{"compound": "orthorhombic perovskite BaTiO3(010)/orthorhombic CdP2(100)", "method": "r²SCAN+rVV10", "work of separation [J/m²]": 0.887, "shortest distance across [Å]": 2.20, "interface dipole [eV]": -0.489}
{"compound": "cubic perovskite SrMnO3(100)/cubic Si(100)", "method": "r²SCAN+rVV10", "work of separation [J/m²]": 3.69, "shortest distance across [Å]": 1.67, "interface dipole [eV]": 1.16}
{"compound": "Fd-3m PrPt2(111) on C2/c SnNb2O6(100)", "method": "r²SCAN+rVV10", "shortest distance across [Å]": 2.35, "interface dipole [eV]": -0.864}
{"compound": "Cu(100) contact to 1L phosphorene", "method": "r²SCAN+rVV10 with HSE06 band edges", "remark": "this method failed a lab check: a barrier's change between two contacts, against spectra", "electron barrier [eV]": 0.399, "hole barrier [eV]": 1.12}
{"compound": "cubic TiN(100)/monoclinic Pt6Si5(001)", "method": "r²SCAN+rVV10", "work of separation [J/m²]": 1.82, "shortest distance across [Å]": 1.84, "contact potential [eV]": -2.21}
{"compound": "Pm-3m BaMoO3(100) on Fddd SrN6(011)", "method": "r²SCAN+rVV10", "remark": "this method failed a lab check: work of separation", "work of separation [J/m²]": 0.646}
{"compound": "NiGe/BeTe(110) contact", "method": "r²SCAN with HSE06 band edges", "remark": "this method failed a lab check: a barrier's change between two contacts on one III–V crystal; this method failed a lab check: a barrier's change between two nitrides or other such compounds on Si or Ge", "electron barrier [eV]": 1.76, "hole barrier [eV]": 0.648}
{"compound": "cubic Nb3Sn(100)/fcc Cu(100), lattice match 2", "method": "r²SCAN+rVV10", "work of separation [J/m²]": 3.07, "shortest distance across [Å]": 2.49, "contact potential [eV]": -0.263}
{"compound": "Fm-3m Ag(111) on P63/mmc LiNbO2(0001)", "method": "r²SCAN+rVV10", "remark": "this method failed a lab check: work of separation", "work of separation [J/m²]": 0.871}
{"compound": "Pm-3m MgAu(110) on Fm-3m MnO(100)", "method": "r²SCAN+rVV10", "shortest distance across [Å]": 2.08, "interface dipole [eV]": 0.996}
{"compound": "Cu2SnTe3", "space_group": "Imm2", "system": "(100) surface", "method": "r²SCAN+rVV10", "surface energy [J/m2]": 0.49}
{"compound": "rhombohedral Pd20Te7(10-11)/rhombohedral TlBiTe2(11-20)", "method": "r²SCAN+rVV10", "remark": "this method failed a lab check: work of separation", "work of separation [J/m²]": 1.41}
{"compound": "orthorhombic NiSi(001) on a tetragonal Ca4As2O(001) substrate", "method": "r²SCAN+rVV10 with HSE06 band edges", "remark": "this method failed a lab check: a barrier's change between two metals on one substrate", "electron barrier [eV]": 0.496, "hole barrier [eV]": 1.36}
{"compound": "GdFeO3-type SrRuO3(010)/TiO2(112) [I41/amd]", "method": "r²SCAN+rVV10", "shortest distance across [Å]": 1.95, "interface dipole [eV]": -0.742}
{"compound": "orthorhombic BiNbO4(010)/TiO2(101) [I41/amd]", "method": "r²SCAN+rVV10", "work of separation [J/m²]": 0.319, "shortest distance across [Å]": 2.63, "interface dipole [eV]": -0.105}
{"compound": "orthorhombic CaNb2O4(100) grown on chalcopyrite CuAlTe2(001)", "method": "r²SCAN+rVV10 with HSE06 band edges", "valence offset (film less substrate) [eV]": 0.265, "conduction offset (film less substrate) [eV]": 0.247}